At the B3PW91 level, rhombohedral CsGeBr3 in R3m shows a V/N of 38.9 Å^3/atom.
At the MACE-MPA-0 (machine-learned potential) level, Mo2WTa3 in P4/mmm shows an elastic stiffness c44 of 56.76 GPa, a Voigt-Reuss-Hill Poisson ratio ν_VRH of 0.366, a polycrystalline longitudinal elastic wave velocity v_l of 5.106 km/s, a v_t (polycrystal) of 2.350 km/s and a θ_D^el of 306.9 K.
At the r2SCAN meta-GGA level, Pb2ZnSe3 in P-3m1 (remark: without LO-TO splitting) shows an ω_max(Γ) of 163 cm^-1.
According to GGA-PBEsol, Sc2SeTe in R3m (remark: without LO-TO splitting) has an ω_max(Γ) of 243 cm^-1.
At the HSE06 hybrid DFT level, ScCa2C3 in Immm (at the lattice parameters of Ca2ScO3) shows a calculated energy gap of 0.00 eV.
At the HSE06 hybrid DFT level, palladium monogermanide (PdGe) in P213 (at the lattice parameters of NiGe) shows a calculated energy gap of 0.00 eV.
At the HSE06 hybrid DFT level, Sn2CuIrMg4 in P-6m2 (remark: doubtful: it includes the strain energy of another functional's geometry) shows a ΔE_f of -0.31 eV per atom.
At the HSE06 hybrid DFT level, BiAu2In in Pmmn shows a DOS within ~0.2 eV of E_F of 0.302 states/eV per atom.
At the r2SCAN+D3(BJ)-ATM level, zinc sulphide (ZnS) in R3m (biaxial ε_∥ = +4.5%, (0001) plane) shows an E_strain of 37.12 meV atom⁻¹ and an average in-plane normal stress (+ tensile, − compressive) of 6.402 GPa.
At the r2SCAN+D4 level, CsK2TlCl4 in P2/m shows a ΔE_f of -1.99 eV per atom.
At the DFT-LDA level, AgYS2 in P-421m (at the lattice parameters of YAgSe2) shows a calculated energy gap of 1.08 eV.
At the HSE06 hybrid DFT level, BaSrAg2As2 in P-3m1 shows a lattice constant a of 4.593 Å, a cell parameter along the c axis of 8.686 Å, a crystallographic density D_x of 6.178 g/cm³, an average nearest-neighbour interatomic distance of 2.904 Å and an average distance d_avg from As to the 3 nearest atoms of 2.653 Å.